{"compound": "Rb2CaMgSb2", "space_group": "Ima2", "method": "N12", "remark": "doubtful: it includes the strain energy of another functional's geometry", "E_form [eV per atom]": -0.51}